{"compound": "rhombohedral Bi3Se4", "space_group": "No. 166", "system": "two-dimensional structure, 1 layer", "method": "LDA", "remark": "doubtful: it includes the strain energy of another functional's geometry", "formation energy per atom [eV/atom]": -0.30}
{"compound": "HgIn2S4", "space_group": "Fd-3m", "method": "LDA", "remark": "doubtful: it includes the strain energy of another functional's geometry", "formation energy per atom [eV/atom]": -0.61}
{"compound": "WVO4", "space_group": "Pmn21", "method": "PBEsol", "formation energy per atom [eV/atom]": -2.23}
{"compound": "TiPdSi2", "space_group": "Pmn21", "method": "PW91", "remark": "doubtful: it includes the strain energy of another functional's geometry", "formation energy per atom [eV/atom]": -0.48}
{"compound": "Sr2CuO4", "space_group": "I4/mmm", "method": "PBE", "formation energy per atom [eV/atom]": -1.90}
{"compound": "orthorhombic Cu5Mg3", "space_group": "No. 38", "method": "PBE", "remark": "doubtful: it includes the strain energy of another functional's geometry", "formation energy per atom [eV/atom]": -0.04}
{"compound": "monoclinic TiCl4", "space_group": "No. 13", "method": "SevenNet-0+D3(BJ) (machine-learned potential)", "formation energy per atom [eV/atom]": -1.72}
{"compound": "monoclinic ReMoS3Se", "space_group": "No. 6", "method": "rVV10", "formation energy per atom [eV/atom]": -0.58}
{"compound": "monoclinic ordered CuHf0.5Zr1.5", "space_group": "No. 8", "method": "PBEsol", "formation energy per atom [eV/atom]": -0.09}
{"compound": "monoclinic ordered Cd0.5Zn0.5Cl2", "space_group": "No. 12", "method": "PBE+D3(BJ)", "formation energy per atom [eV/atom]": -1.17}
{"compound": "SrZrBi2", "space_group": "R-3m", "method": "PET-OMat-S (machine-learned potential)", "formation energy per atom [eV/atom]": -0.54}
{"compound": "trigonal Ge2Sc2Te5", "space_group": "No. 164", "method": "rVV10", "formation energy per atom [eV/atom]": -0.67}